Computed values

The reaction N-H* + Hf(NEtMe)4 → N-Hf(NEtMe)3* + HNEtMe (first ligand exchange) on α-cristobalite SiO2(101) with 4.9 NH2 per nm² (1.63 nm² cell) was studied in r2SCAN+rVV10 (remark: the surface is metastable, as it has a lower form), where its q_Bader of the reacting H atom at the TS equals 0.46 e and its q_Bader of the reacting Hf atom at the TS equals 2.46 e.
Within r2SCAN+rVV10, the reaction O-H* + Ti(OiPr)4 → O-Ti(OiPr)3* + iPrOH (first ligand exchange) on monoclinic HfO2(001) with a bridging hydroxyl coverage of 7.6 OH/nm² (1.06 nm² supercell) (remark: crowded by its periodic images) is found to have a q_Bader of the reacting H atom at the TS of 0.62 e and a q_Bader of the reacting Ti atom at the TS of 2.31 e.